Simulation summary

With r2SCAN+rVV10, we obtain for AgMg2InSe4 in Cm an increase in Raman shift of the highest-energy Raman-allowed mode under a linear compression of 1% of 12.7 cm^-1.
Calculations on the lanthanum platinum zinc silicide La₂Pt₄ZnSi₃ in P4̄m2, tetragonal with r²SCAN yield an increase in Raman shift of the highest-energy Raman-allowed mode under a linear compression of 1% of 21.4 cm^-1.
With r²SCAN, we obtain for the molybdenum aluminum germanide MoAlGe in P3₂12, trigonal an increase in Raman shift of the highest-energy Raman-allowed mode under a linear compression of 1% of 16.3 cm^-1.
Calculations on Tc2Si in I4/mmm with r²SCAN yield an increase in Raman shift of the highest-energy Raman-allowed mode under a linear compression of 1% of 16.9 cm^-1.
With r²SCAN, we obtain for the zirconium cobalt germanide Zr₄Co₇Ge₆ in Im3̄m, cubic an increase in Raman shift of the highest-energy Raman-allowed mode under a linear compression of 1% of 15.4 cm^-1.
With r²SCAN, we obtain for the holmium cobalt germanide HoCoGe in Pnma, orthorhombic an increase in Raman shift of the highest-energy Raman-allowed mode under a linear compression of 1% of 12.4 cm^-1.
Calculations on the calcium platinum germanide CaPtGe₂ in Immm, orthorhombic with r²SCAN yield an increase in Raman shift of the highest-energy Raman-allowed mode under a linear compression of 1% of 18.21 cm^-1.
With r²SCAN, we obtain for MnP-type PtGe in Pnma, orthorhombic an increase in Raman shift of the highest-energy Raman-allowed mode under a linear compression of 1% of 9.36 cm^-1.